Calculated properties

| formula | space group | theory | remark | hole effective mass (harmonic mean over directions) [m_e] |
|---|---|---|---|---|
| hafnium silicate | Pmc2₁, #26 | DFT (r2SCAN) | doubtful | 2.232 |
| ordered PbS₀.₂Se₀.₄Te₀.₄ | R3m, #160 | LAK | - | 0.138 |